Calculated properties

crystal  system  functional  remark  quadrupole coupling C_Q of ¹⁷O [MHz]
a-In–Ga–Zn–O with cation ratio In:Ga:Zn = 3:1:1  O atom (bonded to 3 In; 2.66 Å from the defect) at interstitial H (charge -1; as H on metal; nearest metals In at 1.9 Å, In at 2.2 Å, Ga at 2.8 Å, Zn at 2.9 Å and In at 2.9 Å)  HSE06 on r2SCAN geometries  such values missed their lab check; a learned potential made the glass; usually not the lowest form at this charge  4.97